Simulation summary

compound	symmetry	system	method	remark	result
oxygen solute at the Σ3[1-10](112) symmetrical tilt grain boundary in body-centered cubic molybdenum	-	Γ = 1/0.73 atoms/nm²	RPBE	only its sign in r2SCAN was checked against measurements	solute-induced change in the work of separation per solute atom in the Rice-Wang model, solute staying where cleavage leaves it (negative = embrittling) -2.76 eV
[ZnF(H2O)5]⁺ dissolved in water	-	octahedral structure, 2S + 1 = 1	ωB97M-V/SMD//B3LYP-D4 with no outer waters	-	intrinsic atomic orbital (IAO) charge of the Zn atom 1.58 e; F ligand charge (IAO) -0.88 e; mean IAO fragment charge per aquo ligand 0.06 e; highest IAO charge on any H atom 0.432 e
low-density a-InGaZnO4 (ρ = 5.53 g/cm³)	-	O atom (bonded to 2 In and 1 Zn; 3.09 Å from the defect) at an O vacancy (charge 0; the missing O was bonded to 3 In and 1 Zn; nearest metals In at 1.7 Å, Zn at 2.0 Å, In at 2.5 Å, In at 2.9 Å and In at 2.9 Å)	r2SCAN	such values missed their lab check; a learned potential made the glass	¹⁷O quadrupole coupling constant (C_Q) 5.78 MHz; asymmetry parameter of the nuclear quadrupole interaction 0.40
InEt3 adsorbed on bare Cu(111)	-	molecular adsorption, coverage 0.67 nm⁻²	rev-vdW-DF2	the same calculation in r2SCAN+rVV10 missed its lab check; at best metastable, as a reacted form is lower in r2SCAN+rVV10	E_ad (negative values indicate attraction to the surface) -1.17 eV
perovskite-structured SrZrO3	-	(111) film at 0% biaxial strain, space group Pnma, pseudocubic axes a ≤ b ≤ c	PBEsol	the same calculation in r2SCAN+rVV10 missed its lab check; r2SCAN+rVV10 missed a lab check of how strain shifts anatase's soft mode	a-axis soft-mode frequency 112 1/cm; wavenumber of the soft transverse optical phonon polarised along b 141 1/cm; soft phonon frequency for polarization along c 141 1/cm; fraction of the a-axis ionic permittivity due to the soft mode 0.35; soft-mode dielectric strength normalised to the sum over all polar phonons (E ∥ b) 0.16; soft-mode share of the c-axis lattice permittivity 0.16
silicon (100) surface, initially bare with p(2×2) buckled dimers, with 6.8 × 10¹⁴ Br atoms/cm² adsorbed	-	removal of one surface atom as SiBr(g), in-plane supercell area: 1.18 nm2	HSE06//r²SCAN+rVV10	not checked against measurements; an upper bound	removal energy of the most easily removed site found, with surface species providing any ligands 5.89 eV
GaCl3 adsorbed on Ru(0001), with a full layer of H in fcc hollows	-	coverage 0.99 per nm², intact	vdW-DF2	not checked against measurements; counts from the monomer, though the vapour can be largely dimers	E_ad (negative values indicate attraction to the surface) -0.44 eV
F-exchanged α-cristobalite SiO2(101) (initially 4.9 single silanols per nm², 2.5 OH per nm² replaced by F)	-	in-plane supercell area: 1.63 nm2	HSE06//r²SCAN+rVV10	-	highest occupied energy level of the slab with respect to vacuum -9.49 eV; LUMO level of the slab relative to vacuum -1.60 eV
α-Si3N4	P31c	interstitial Li	DD-RSH-CAM	this charge state isn't settled	shortest Li–N bond length, q = -1 2.24 Å
baddeleyite-type HfO2	-	substitutional barium impurity at the hafnium site, μ_tot(q = +1) = 1 μB, μ_tot(q = 0) = 0 μB	HISS	the host also self-traps holes; such values missed their lab check	vertical valence-band-to-defect transition energy, initial charge +1 2.69 eV
rhombohedral Bi2Te3	R-3m	interstitial H, in the growth that favours it most, with chemical potentials relative to the elements of -0.71 eV for H	r²SCAN+rVV10 with HSE06 band edges	a lower state may be missing; not converged with the cell's size; not checked against measurements	E_form at the VBM (q = 0) 1.96 eV
dissociation of adsorbed BHOC(CH3)(CHC(CH3)(O)) into adsorbed BOC(CH3)(CHC(CH3)(O)) and an adsorbed H atom on the (111) surface of Ni	-	-	rev-vdW-DF2	this method missed its lab check	activation energy from the adsorbed reactant 0.25 eV